Calculated properties

1. bixbyite In2O3 (Ia-3), Mo on In's site next to interstitial F, charge +1, spin 1/2, on the In site with 6 O at a mean 2.19 Å, about C1 symmetry, nucleus: In with 6 O at 2.12 to 2.25 Å, 3.37 Å from the atom with the most spin: PBEsol on HSE06 geometries e²Qq/h of ¹¹⁵In 126 MHz, ∫(ρ↑ − ρ↓) dV over the atom's Voronoi cell 0.006 electrons